At the HSE06 level, a Te substitutional on As (site 3 of 3) in Al<sub>5</sub>BN<sub>3</sub>As<sub>3</sub> (P3m1) (1 out of 12) shows a density of states within about 0.4 eV of the Fermi level of 0.084 states/eV per atom. According to r2SCAN+SOC, a neutral vacant W site (next to 3 Ag and 9 Al) in W-Ag-Cu-Al compound W<sub>2</sub>AgCuAl<sub>8</sub> (P312) (36-atom supercell) has a density of states within about 0.4 eV of the Fermi level of 0.420 states/eV per atom. At the HSE06 level, a neutral vacant Nb site in Nb-Ru compound Nb<sub>2</sub>Ru (I4/mmm) (27-atom supercell) (remark: doubtful) shows a density of states within about 0.4 eV of the Fermi level of 0.467 states/eV per atom. At the r2SCAN level, a Co substitutional on Pd (site 2 of 5) in Pd-Au-Sn compound Pd<sub>12</sub>AuSn<sub>3</sub> (P4/mmm) (1 out of 24) shows a density of states within about 0.4 eV of the Fermi level of 0.636 states/eV per atom, a spin polarisation near the Fermi level of -6.85 %, a net spin moment of the cell of 2.434 μB and a largest spin moment on one atom of 2.127 μB. At the r2SCAN level, a Hg substitutional on Au in Ti-Ni-Au compound Ti<sub>3</sub>Ni<sub>2</sub>Au<sub>3</sub> (P-62m) (1 out of 9) shows a density of states within about 0.4 eV of the Fermi level of 0.815 states/eV per atom. At the PBEsol level, the Sc-Hf-Ru-Ni compound ScHfRuNi (F-43m) shows a density of states within about 0.4 eV of the Fermi level of 0.646 states/eV per atom. According to r2SCAN, the Ti-Co-Ni compound TiCo<sub>2</sub>Ni (P4/mmm) (remark: doubtful) has a density of states within about 0.4 eV of the Fermi level of 0.518 states/eV per atom, a spin polarisation near the Fermi level of -82.96 % and a largest spin moment on one atom of 1.338 μB. According to HSE06, Cd substituting for Mg in CaMgAg5 (I-4m2) (1 in 4) has a density of states within about 0.4 eV of the Fermi level of 0.289 states/eV per atom. According to vdW-DF2, a neutral C vacancy in V2CGe (R3m) (28-atom cell) has a density of states within about 0.4 eV of the Fermi level of 0.657 states/eV per atom. According to r2SCAN, titanium rhodium antimonide (Ti<sub>5</sub>RhSb<sub>2</sub>) (I4/mcm) has a density of states within about 0.4 eV of the Fermi level of 1.148 states/eV per atom. According to mBEEF, the Zr-V-Mn compound ZrV<sub>2</sub>Mn (Immm) has a density of states within about 0.4 eV of the Fermi level of 0.979 states/eV per atom. At the HSE06 level, Ti<sub>5</sub>Al<sub>2</sub>C<sub>3</sub> MAX phase shows a density of states within about 0.4 eV of the Fermi level of 0.253 states/eV per atom. According to LDA, the Sc-Ru-Cu-Ga compound Sc<sub>4</sub>RuCu<sub>2</sub>Ga (R-3m) has a density of states within about 0.4 eV of the Fermi level of 0.631 states/eV per atom. At the PBEsol level, ZrPt2Se4Te2 (P3m1) shows a density of states within about 0.4 eV of the Fermi level of 0.272 states/eV per atom. At the HISS level, a neutral N antisite on the As site (site 1 of 2) in Al<sub>4</sub>NAs<sub>3</sub> (C2) (48-atom supercell) shows a density of states within about 0.4 eV of the Fermi level of 0.070 states/eV per atom. According to PBEsol, Se substituting for S (site 2 of 2) in Sc4CS3 (I4/mmm) (1 in 12) has a density of states within about 0.4 eV of the Fermi level of 0.340 states/eV per atom.